Simulation summary

| formula | system | theory | result |
|---|---|---|---|
| homogeneous gas reaction in which GaHF₂ and SiH₄ swap ligands to yield GaH₂F and SiH₃F | - | ωB97X-D3(BJ) | reacting Ga-F bond length in reactant 1 1.74 Å; Ga–F Mayer bond order in the first reactant (reacting bond) 1.01; first reactant's Hirshfeld charge on gallium 0.68 e; length of the silicon–hydrogen bond that reacts in the second reactant 1.48 Å; Mayer bond order of the second reactant's reacting silicon–hydrogen bond 0.96; q(Si) (Hirshfeld, second reactant) 0.29 e |
| transition state for the gas-phase ligand-exchange reaction GaF₃ + SiH₂I₂ → GaF₂I + SiH₂FI | singlet-state reaction | ωB97X-D3(BJ) | breaking Ga–F bond length 1.94 Å; Ga-F Mayer bond order (breaking bond) 0.46; breaking Si–I bond length 2.76 Å; Si-I Mayer bond order (breaking bond) 0.64; bond-forming Ga···I distance 2.51 Å; Ga–I Mayer bond order (forming bond) 0.78 |
| homogeneous gas reaction in which GaH₂F and BH₃ swap ligands to yield GaH₃ and BH₂F | - | ωB97X-D3(BJ) | reacting Ga-F bond length in reactant 1 1.76 Å; Ga–F Mayer bond order in the first reactant (reacting bond) 0.95; first reactant's Hirshfeld charge on gallium 0.54 e; length of the boron–hydrogen bond that reacts in the second reactant 1.20 Å; Mayer bond order of the second reactant's reacting boron–hydrogen bond 0.98; q(B) (Hirshfeld, second reactant) 0.18 e |
| transition state for the gas-phase ligand-exchange reaction GaF₃ + GeH₄ → GaHF₂ + GeH₃F | singlet-state reaction | ωB97X-D3(BJ) | breaking Ga–F bond length 1.88 Å; Ga-F Mayer bond order (breaking bond) 0.58; breaking Ge–H bond length 1.89 Å; Ge-H Mayer bond order (breaking bond) 0.39; bond-forming Ga···H distance 1.65 Å; Ga–H Mayer bond order (forming bond) 0.55 |